PBE predicts that orthorhombic KLaHf2O6 (100) (space group Imm2, #44) (8.8 Å thick film) has a mean distance to the closest neighbouring atom of 2.119 Å, a slab thickness between the outermost nuclei of 8.043 Å and a minimum distance between any two atoms of 1.939 Å.